First-principles data

Fe$_{7}$Co (space group #65) | DFT-PBE | mean atomic volume: 11.4 Å³ per atom